Simulation summary

Within PBEsol, a neutral vacant La site (VLa) (site 2 of 2) in lanthanum aluminum germanide (LaAlGe) (space group P6$_3$/mmc) (48-atom cell, μ$_i$ = μ$_i$(pure element)) is found to have a ΔE$_f$ of 3.32 eV. Within PBEsol, a neutral vacant Nb site (VNb) (3-fold site) in Nb$_6$CP$_2$ (space group C2/m) (27-atom cell, μ$_i$ = μ$_i$(pure element)) is found to have a ΔE$_f$ of 3.18 eV.